{"compound": "alpha-Al2O3", "space_group": "R-3c", "system": "F on O's site next to Y on Al's site, charge 0, spin 1/2, about C1 symmetry, nucleus: O with 3 Al at 1.77 to 1.91 Å and 1 Y at 2.22 Å, 2.22 Å from the atom with the most spin", "method": "PBEsol on HSE06 geometries", "remark": "this charge is never the stable one", "Fermi contact hyperfine coupling a_iso of ¹⁷O [MHz]": -55.4, "anisotropic ¹⁷O hyperfine coupling constant b (A∥ = a + 2b) [MHz]": -7.31, "eQV_zz/h at the ¹⁷O nucleus [MHz]": 2.58, "N↑ − N↓ in the atom's Voronoi cell [electrons]": 0.066}